Calculated properties

* SrBi2HfO6 in R3: r2SCAN (remark: elastically unstable) single-crystal elastic constant C15 -21.7 GPa
* FeTi₄(PO₄)₆ in P1̄: r²SCAN+U single-crystal elastic constant C11 152 GPa, single-crystal elastic constant C12 90.5 GPa, single-crystal elastic constant C13 86.5 GPa, single-crystal elastic constant C22 197 GPa, single-crystal elastic constant C23 94.1 GPa, single-crystal elastic constant C33 219 GPa
* C₇H₇N₂NdO₈ in P1̄: r²SCAN+rVV10 single-crystal elastic constant C44 15.9 GPa, single-crystal elastic constant C55 20.5 GPa, single-crystal elastic constant C66 14.8 GPa, single-crystal elastic constant C14 -1.5 GPa, single-crystal elastic constant C15 5.4 GPa, single-crystal elastic constant C16 -11.5 GPa
* NiMn₃Cr₂(PO₄)₆ in P1: r²SCAN+U single-crystal elastic constant C45 -3.8 GPa, single-crystal elastic constant C46 11.7 GPa, single-crystal elastic constant C56 6.9 GPa
* SrMg₂VF₈ in Cmmm: r²SCAN+U single-crystal elastic constant C44 13.8 GPa, single-crystal elastic constant C55 56.1 GPa, single-crystal elastic constant C66 11.8 GPa
* C₈H₇N₅O₂ in P1̄: r²SCAN+rVV10 single-crystal elastic constant C44 15.3 GPa, single-crystal elastic constant C55 3.7 GPa, single-crystal elastic constant C66 4.2 GPa, single-crystal elastic constant C14 -2.1 GPa, single-crystal elastic constant C15 2.0 GPa, single-crystal elastic constant C16 -0.6 GPa
* Sc4AsSe3 in I4/mmm: r2SCAN single-crystal elastic constant C11 212 GPa, single-crystal elastic constant C12 29.1 GPa, single-crystal elastic constant C13 30.8 GPa, single-crystal elastic constant C33 186 GPa, single-crystal elastic constant C44 36.0 GPa, single-crystal elastic constant C66 35.9 GPa
* La₆TeSe₂S₃ in C2/m: r²SCAN+rVV10 single-crystal elastic constant C44 79.0 GPa, single-crystal elastic constant C55 33.0 GPa, single-crystal elastic constant C66 23.8 GPa, single-crystal elastic constant C15 24.5 GPa, single-crystal elastic constant C25 -12.0 GPa, single-crystal elastic constant C35 -12.4 GPa